Crystal	Space group	Theory	Remark	ΔHf [eV per atom]
Cs2Cu2HfSe4	C2	PBEsol	doubtful: it relaxed to a cell whose proportions differ from the given one's by over 8%	-0.86
CePtSi	P63/mmc	r2SCAN	-	-1.18